With PBEsol, we obtain for the (100) face of NiCoHfSi₂ (I4̄m2, no. 119) (film 5.5 angstroms in thickness) a work function of 4.66 eV.
With LDA, we obtain for the (110) surface of ZrTiSi4 (C2/m) (10.5 Å film) a work function of 3.45 eV.
With PBEsol, we obtain for the (010) face of W₅Ti (Cmmm, no. 65) (film 13.5 angstroms in thickness) a work function of 4.96 eV.
Calculations on the (001) face of FeSi-type ruthenium monosilicide (film 4.7 angstroms in thickness) with PBE yield a work function of 4.55 eV.
Calculations on the (100) face of NiCo₄Fe₂ (C2/m, no. 12) (film 9.9 angstroms in thickness) with PBEsol yield a work function of 4.59 eV.
With PBE, we obtain for the (110) surface of ZrHfN2 (P4/mmm) (4.5 Å film) a work function of 2.63 eV.
Calculations on a sheet of Ta4Te5S3 with PBEsol (remark: doubtful) yield a work function of 5.05 eV.
With PBEsol, we obtain for the (010) face of Al₂AsSb (Cm, no. 8) (film 10.6 angstroms in thickness) a work function of 4.35 eV.
Calculations on a free-standing 2D crystal of WNbTe₄ (Pmn2₁, no. 31) (1-layer slab) with PBE+D3(BJ) yield a work function of 4.69 eV.
Calculations on the (001) face of Co₂MoB₄ (Immm, no. 71) (film 6.2 angstroms in thickness) with PBEsol yield a work function of 5.16 eV.
Calculations on the (100) surface of TiPdSi2 (Pmn21) (7.8 Å film) with PW91 yield a work function of 4.45 eV.
With r2SCAN, we obtain for a (010)-cut slab of titanium monosilicide (TiSi) (~8 Å thick) a work function of 3.53 eV.
With r2SCAN, we obtain for the (100) face of Cu₆Pt (C2/m, no. 12) (film 12.9 angstroms in thickness) a work function of 4.61 eV.
Calculations on the (010) face of ZnMgO₂ (Cmmm, no. 65) (film 11.7 angstroms in thickness) with PBE yield a work function of 5.08 eV.
Calculations on the (100) face of MoWSi₄ (C2/m, no. 12) (film 3.9 angstroms in thickness) with PBE yield a work function of 4.47 eV.
With optB88-vdW, we obtain for the (111) face of delta-titanium hydride (film 10.2 angstroms in thickness) a work function of 4.36 eV.